HSE06+D3 predicts that hexaiodobenzene (C6I6) (biaxially strained by -1.5% in the (001) plane) has a computed smallest valence-to-conduction band gap at the same k-point of 2.171 eV and a directional harmonic mean hole mass ⟨1/m_h*⟩⁻¹ of 1.620 mₑ.

PET-MAD-S 1.6 (machine-learned potential) gives Pd4Cd5 (C2/m) an enthalpy of formation of -0.4 eV/atom.